According to DFT (r2SCAN), Ga3PAs2 in I-4m2 (under biaxial strain of +2.4% in the (001) plane) has a volume of 22.5 Å³ per atom. At the DFT-PBEsol level, MoIrZn in P4mm (remark: without LO-TO splitting) shows a highest zone-center phonon of 260 cm⁻¹. At the PET-OMat-S (machine-learned potential) level, MoNi2Si2 in P4/mbm shows an elastic constant C44 of 76.52 GPa, a Poisson's ratio (Hill average) of 0.287, a longitudinal speed of sound in a polycrystal of 6.801 km/s, a transverse speed of sound in a polycrystal of 3.718 km/s and an elastic Debye temperature of 537.0 K. According to r2SCAN0, K5H4F in R-3m has a calculated band gap of 5.51 eV. According to DFT-PBEsol, Sr6Bi3IBr2 in C2/m (under biaxial strain of +1.5% in the (001) plane) has a lowest optical phonon at the zone centre (negative if imaginary) of 26.12 cm⁻¹. At the DFT-PBEsol level, V2NbSi2 in P4/mbm shows a formation energy of -0.55 eV per atom. At the DFT-PBEsol level, TaVIr2 in I-4m2 (remark: without LO-TO splitting) shows a highest zone-center phonon of 272 cm⁻¹. At the hybrid DFT (HSE06) level, Bi2AsSe in C2/m shows a calculated band gap of 0.00 eV. According to PET-OMat-S (machine-learned potential), MgCd3Te4 in Pmm2 has a volume of 35.9 Å³ per atom. At the BEEF-vdW level, Mo3S2Se4 in P-3m1 shows a volume of 21.2 Å³ per atom. At the DFT (r2SCAN) level, Pd2Zn3 in R-3m shows a density of states within about 0.2 eV of the Fermi level of 0.188 states/eV per atom. According to HSEsol, BaAgAl in P4/nmm has a calculated band gap of 0.00 eV. According to SevenNet-l3i5 (machine-learned potential), PtNi in R-3m (under biaxial strain of -0.5% in the (11-20) plane) has a lowest optical phonon at the zone centre (negative if imaginary) of 138.2 cm⁻¹. According to PET-MAD-S 1.6 (machine-learned potential), Sr2AgAu4Sb3 in P-4m2 has a formation energy of -0.57 eV per atom. According to DFT (LDA), ZrTiSn2S2Se6 in Cm (remark: doubtful: the gap is so narrow that the bands may be crossed or inverted) has a calculated band gap of 0.13 eV. At the r2SCAN+rVV10 level, Al2AsSbO8 in Cmmm shows a hole mass (harmonic mean over directions) of 1.307 m_e. At the DFT-PBEsol level, ordered Cd0.75Zn0.25Se in Cm (remark: doubtful) shows a static dielectric constant of 11.0. At the HSE06+D3 level, CaMgBiCl in R-3m shows a calculated smallest direct gap of 2.044 eV. At the BEEF-vdW level, VAu4 in I4/m (remark: not the ground state) shows a calculated band gap of 0.00 eV. At the DFT (r2SCAN) level, LaRh2Pd4 in I4/mmm shows a density of 10.72 g/cm³, a mean distance to the nearest neighbour of 2.719 Å, a lattice constant a of 6.740 Å, a lattice constant c of 5.253 Å and a mean distance from the Pd site to its 9 nearest neighbours of 2.765 Å. According to hybrid DFT (HSE06), Rh4AgLi in Pmmm (+3.6% [010]/[001] shear strain) (remark: without LO-TO splitting) has a highest zone-center phonon of 545 cm⁻¹. At the BLYP level, Hf2Ta2CN3 in P4mm shows a density of states within about 0.2 eV of the Fermi level of 0.348 states/eV per atom. At the r2SCAN+D3(BJ) level, MgGaAsO in Pca2_1 shows a mean electronic relative permittivity of 7.298 and a long-wavelength refractive index (mean over directions) of 2.701. According to DFT-PBEsol, orthorhombic LaGaO3 in Pnma (+2.4% [100]/[010] shear strain) has a mean distance to the nearest neighbour of 2.059 Å, a shortest distance from La to its first shell of neighbours of 2.392 Å and a longest distance from La to its first shell of neighbours of 2.832 Å.